First-principles data

GaRu₂W (No. 225)
functional: r²SCAN
average DOS within approximately ±0.2 eV of the Fermi level: 1.334 states/eV per atom
mean carrier speed at the Fermi energy: 2.186 10⁵ m/s
direction-averaged ωp: 3.891 eV
directionally averaged resistivity–mean free path product: 8.328 10⁻¹⁶ Ω m²

L21 InNi₂Ti
functional: HSE06
average DOS within approximately ±0.2 eV of the Fermi level: 0.583 states/eV per atom
mean carrier speed at the Fermi energy: 4.176 10⁵ m/s